DFT results

crystal, space group, case, lab value, method, remark, result
WNi, R-3m, -, -, SevenNet-l3i5 (machine-learned potential), doubtful: the cell is unstable against strain in DFT, elastic constant C44 87.71 GPa
SnAl2, #139, -, -, PET-OMAD-S (machine-learned potential), doubtful: it relaxed to a cell whose proportions differ from the given one's by over 8%, elastic constant C44 12.93 GPa; Poisson's ratio (Hill average) 0.412; longitudinal speed of sound in a polycrystal 3.959 km/s; transverse speed of sound in a polycrystal 1.529 km/s; elastic Debye temperature 190.7 K
ordered Hg0.5Zn0.5S0.75Se0.25, #156, -, -, Stillinger-Weber (force field), -, elastic constant C44 24.44 GPa; Poisson's ratio (Hill average) 0.344; longitudinal speed of sound in a polycrystal 4.199 km/s; transverse speed of sound in a polycrystal 2.045 km/s; elastic Debye temperature 240.4 K
AlCdS2F, #123, -, -, PET-MAD-S 1.6 (machine-learned potential), -, elastic constant C44 32.49 GPa
RhCo, #156, -, -, MACE-MPA-0 (machine-learned potential), -, elastic constant C44 105.3 GPa; Poisson's ratio (Hill average) 0.280; longitudinal speed of sound in a polycrystal 6.125 km/s; transverse speed of sound in a polycrystal 3.384 km/s; elastic Debye temperature 478.4 K
2H-SiC, P63mc, started as wurtzite, "SiC (3C, F-43m): Debye temperature 1200 K; SiC (phase not stated): Knoop hardness 2400 kgf/mm² (polycrystal, approximate), longitudinal speed of sound 11.6 km/s, transverse speed of sound 7485 m/s (ceramic); SiC (α, P63mc): Poisson's ratio 0.19 (ceramic)", MEAM (force field), -, elastic constant C44 104.0 GPa; Poisson's ratio (Hill average) 0.238; Vickers hardness (empirical estimate) 21.96 GPa; longitudinal speed of sound in a polycrystal 11.47 km/s; transverse speed of sound in a polycrystal 6.724 km/s; elastic Debye temperature 1019 K
Ga2PSb, P-4m2, -, -, PBEsol, -, elastic constant C44 46.49 GPa; Poisson's ratio (Hill average) 0.249; Vickers hardness (empirical estimate) 5.862 GPa; longitudinal speed of sound in a polycrystal 4.797 km/s; transverse speed of sound in a polycrystal 2.771 km/s; elastic Debye temperature 317.6 K
CoNi2Pd, P3m1, -, -, MACE-MPA-0 (machine-learned potential), -, elastic constant C44 68.20 GPa; Poisson's ratio (Hill average) 0.316; longitudinal speed of sound in a polycrystal 5.618 km/s; transverse speed of sound in a polycrystal 2.912 km/s; elastic Debye temperature 421.0 K
InYN2, #123, -, -, PBE, -, elastic constant C44 104.2 GPa; Poisson's ratio (Hill average) 0.231; longitudinal speed of sound in a polycrystal 6.428 km/s; transverse speed of sound in a polycrystal 3.804 km/s; elastic Debye temperature 520.1 K
Cu6S4SeTe, #156, -, -, PET-MAD-S 1.6 (machine-learned potential), -, elastic constant C44 16.37 GPa; Poisson's ratio (Hill average) 0.400; longitudinal speed of sound in a polycrystal 4.514 km/s; transverse speed of sound in a polycrystal 1.842 km/s; elastic Debye temperature 233.7 K
PdCo3Si4, #146, -, -, PET-OMat-S (machine-learned potential), -, elastic constant C44 77.28 GPa
Bi6Te5Se, #156, -, -, GFN1-xTB (tight binding), -, elastic constant C44 50.83 GPa